Calculated properties

We ran GGA-PBEsol on the (111) surface plane of cubic dirubidium selenide (thickness t = 18.4 Å) and found that its E_surf is 0.15 J/m2.